Simulation summary

At the DFT-r2SCAN level, tetragonal CaPd8Ga4 (No. 139) shows an absorption cross section per unit volume of a small sphere in water from 400 to 700 nm of 19 μm²/μm³ and an absorption cross section per unit volume of a small sphere in water from 700 to 1350 nm of 5.2 μm²/μm³.
At the DFT-r2SCAN level, MgSc4Se5 (I4/m) shows a product of resistivity and electron mean free path along the least favourable axis of 19.4 ×10⁻¹⁶ Ω m².
According to DFT-r2SCAN, orthorhombic TbRu2CP (No. 63) has an ε2 at 3 eV excluding the intraband (Drude) term of 16 and an ε2 at 5 eV excluding the intraband (Drude) term of 9.2.
According to r2SCAN+rVV10 shifted to the HSE06 gap, triclinic Li2PbCeCl8 (No. 2) has a RI (long-wavelength limit) of 1.89, a clamped-ion dielectric permittivity ε(∞) of 3.55, a n(589 nm) of 2.01, a long-wavelength birefringence of 0.130, a Δn(589 nm) of 0.236 and an absorption threshold for vertical transitions at α = 1 μm⁻¹ of 2.39 eV.